{"compound": "InGaZnO4 quenched into the amorphous state at 270 K ps⁻¹", "system": "Ga atom (bonded to 5 O; 3.64 Å from the defect) at interstitial H (charge +1; as a hydroxyl; nearest metals Ga at 2.3 Å, Ga at 2.5 Å, In at 3.2 Å, Ga at 3.4 Å and In at 3.5 Å)", "method": "LAK on r2SCAN geometries", "remark": "such values missed their lab check; a learned potential made the glass; includes a lasting rearrangement of the glass", "NQCC C_Q for Ga-71 [MHz]": 9.4}